Task: estimate the r²SCAN result for ZnPd6Sr2B (No. 166).
Answer: CIELAB lightness L* 79, CIELAB a* -1, CIE b* 4 and CIELAB chroma C* 4

Q: What does r²SCAN give for YLaC3 (No. 199)?
A: The R(450 nm) is 26 %, the R(550 nm) is 36 %, the R(633 nm) is 63 % and the R(650 nm) is 65 %.

Task: estimate the r²SCAN result for Ga3ZnBa6 (No. 11).
Answer: electric field gradient V_zz at Zn 2.53 ×10²¹ V/m², asymmetry parameter of the electric field gradient at Zn 0.36, modulus of the zinc nuclear quadrupole coupling e²Qq/h 7.48 MHz and highest NQR transition frequency for Zn 2.19 MHz

Task: estimate the r²SCAN result for RuIn3Na3O8 (No. 166).
Answer: nearest-neighbour bond length d(Ru–O) 2.03 angstrom, nearest-neighbour bond length d(In–O) 2.18 angstrom and nearest-neighbour bond length d(Na–O) 2.42 angstrom